monoclinic HfO<sub>2</sub> in P2<sub>1</sub>/c, no. 14, Mg incorporated on the Hf sublattice, net spin 0 μB at charge 0 and 1 μB at charge -1 by HISS (remark: one charge is never the lowest (negative U); the carrier changes its orbital on the way; one vibration describes it poorly; the host also self-traps holes; such barriers missed their lab check, and real ones can be far lower) -> hole capture barrier E<sub>b</sub> (classical, CCD, initial charge state q = -1) 0.67 eV
beta-Si<sub>3</sub>N<sub>4</sub>, nitrogen–silicon divacancy, on the N site with 3 Si neighbours at a mean 1.74 Å, net spin 1 μB at charge 0 and 0 μB at charge -1, in a metastable form at charge 0 by r2SCAN (remark: from an extrapolated curve; such barriers missed their lab check, and real ones can be far lower) -> hole capture barrier E<sub>b</sub> (classical, CCD, initial charge state q = -1) 0.00 eV, Marcus barrier height for hole trapping at the defect with charge -1 0.00 eV